DFT results

ordered Sc0.8Al0.2N (C2/m, monoclinic) | r2SCAN | average electron effective mass 0.30 m0
ordered Sn1.5Ge1.5C (R3m, rhombohedral) | PET-MAD-S 1.6 (machine-learned potential) | max. Γ phonon freq. (computed cell) 885.4 cm^-1